First-principles data

formula  space group  case  functional  result
In₅AlP₄As₂  Cm  -  DFT (PBEsol)  lowest optical-branch frequency at the BZ center (negative for an imaginary mode) 49.57 cm-1
NbS2  -  sheet  DFT (PBEsol)  lowest optical-branch frequency at the BZ center (negative for an imaginary mode) 228.5 cm-1
In₄GaAlSb₆  P3m1  -  PET-MAD-S 1.6 (machine-learned potential)  lowest optical-branch frequency at the BZ center (negative for an imaginary mode) 23.07 cm-1
ordered W₀.₅Mo₀.₅  Cmmm  +1.6% uniaxial strain along [001]  PET-OMat-S (machine-learned potential)  lowest optical-branch frequency at the BZ center (negative for an imaginary mode) 131.6 cm-1
TaNbN  P4/nmm  -  DFT (PBEsol)  lowest optical-branch frequency at the BZ center (negative for an imaginary mode) 98.59 cm-1
Ca₂MnVO₆  P4/mmm  -  PET-OMat-S (machine-learned potential)  lowest optical-branch frequency at the BZ center (negative for an imaginary mode) -68.71 cm-1
ordered Hf₀.₇₅Zr₀.₂₅O₂  P4̄2m  -2% uniaxial strain along [001]  DFT (PBEsol)  lowest optical-branch frequency at the BZ center (negative for an imaginary mode) 92.05 cm-1; mean high-frequency relative permittivity 5.331; static refractive index n(0) averaged over directions 2.309; n_e − n_o -0.120
trigonal SrGe₂  -  -  DFT (PBEsol)  lowest optical-branch frequency at the BZ center (negative for an imaginary mode) 121.6 cm-1